First-principles data

Ge3C5 in P-43m, B substituting for Ge, 1 in 24; LDA (remark: doubtful: it includes the strain energy of another functional's geometry); energy of substitution -0.04 eV
VSiC2 in P3m1, neutral v_Si (site 1 of 2), 32-atom supercell, referenced to the pure elements; PET-MAD-S 1.6 (machine-learned potential); energy of formation 6.33 eV
PtCuAl3 in P3m1; GGA-PBEsol; cell parameter a 4.198 Å; c 5.029 Å
body-centered cubic Mo(001) surface, slab thickness = 12.6 Å; spline MEAM (force field); surface energy 2.88 J/m^2 [measured: Mo (Im-3m): mean surface energy 2.6 J/m²]
ordered Ta0.75Nb0.25 in Fm-3m, neutral Ta_Nb, supercell of 32 atoms; GGA-PBEsol; average DOS within approximately ±0.4 eV of the Fermi level 1.282 states/eV per atom
Cd6S5Se in P1; r²SCAN; mean atomic volume 26.0 Å3/atom
ordered Mg0.375Zn0.625O in P3m1, neutral V_Mg (site 2 of 3), supercell of 48 atoms; GGA-PBEsol (remark: doubtful: the moment doesn't fit the electron count, so bands are partly filled on this k-mesh); total spin moment m_s of the cell 1.842 μ_B; largest local spin magnetic moment μ_spin 0.281 μ_B
InAl2As3(100) surface in I-4m2, slab thickness = 6.2 Å; GGA-PBEsol; EA 4.97 eV
Na2CuAgCo4O8 in P-1; PET-OMAD-S (machine-learned potential); incompressibility 131 GPa
Co3Ag3Cu3InPd2 in P3m1; GGA-PBE; average DOS within approximately ±0.4 eV of the Fermi level 0.705 states/eV per atom; near-E_F spin polarization -52.44 %; largest local spin magnetic moment μ_spin 1.665 μ_B
Li2BiNbO6(11-20) surface in R-3, slab thickness = 5.3 Å; r²SCAN; ionization energy 7.05 eV
antifluorite Li2Se in Fm-3m, Cl substituting for Se, 1 in 16; BLYP (remark: doubtful); total spin moment m_s of the cell 0.000 μ_B; largest local spin magnetic moment μ_spin 0.000 μ_B